Computed values

[r2SCAN+rVV10] TaTeS (P21/m): G = 21.9 GPa, Young's modulus (Y) = 55.8 GPa, ν = 0.27, mass density = 8.08 g/cm³, bulk modulus B = 31.5 GPa, A^U = 4.9
[DFT (r2SCAN)] ordered Cd0.25Zn0.75O (Pmn21, No. 31): G = 33.3 GPa, Young's modulus (Y) = 92.3 GPa, ν = 0.39, mass density = 6.05 g/cm³, bulk modulus B = 138 GPa, A^U = 0.08
[DFT (r2SCAN)] LaY2Cu2Ga2 (R-3m, No. 166): G = 35.3 GPa, Young's modulus (Y) = 89.1 GPa, ν = 0.26, mass density = 6.09 g/cm³, bulk modulus B = 58.6 GPa, A^U = 0.83
[r2SCAN+rVV10] Ba3AlAs3 (Cmce, No. 64): G = 19.9 GPa, Young's modulus (Y) = 51.6 GPa, ν = 0.29, mass density = 4.86 g/cm³, bulk modulus B = 41.5 GPa, A^U = 0.47; vs measured: density = 4.87 g/cm³ (orthorhombic, 200 K, from X-ray cell)
[DFT (r2SCAN)] Ni5ZnAl2 (Cmmm, No. 65): G = 94.0 GPa, Young's modulus (Y) = 242 GPa, ν = 0.29, mass density = 7.61 g/cm³, bulk modulus B = 188 GPa, A^U = 1.2
[DFT (r2SCAN)] Nb3Pt4Al2 (C2/m): G = 82.2 GPa, Young's modulus (Y) = 220 GPa, ν = 0.34, mass density = 13.1 g/cm³, bulk modulus B = 223 GPa, A^U = 0.66
[DFT (r2SCAN)] Zr4PdPt (Cmmm, No. 65): G = 54.6 GPa, Young's modulus (Y) = 145 GPa, ν = 0.33, mass density = 9.24 g/cm³, bulk modulus B = 137 GPa, A^U = 0.42
[DFT (r2SCAN)] La7PdPt4 (Cm, No. 8): G = 14.1 GPa, Young's modulus (Y) = 39.1 GPa, ν = 0.38, mass density = 8.66 g/cm³, bulk modulus B = 56.0 GPa, A^U = 2.0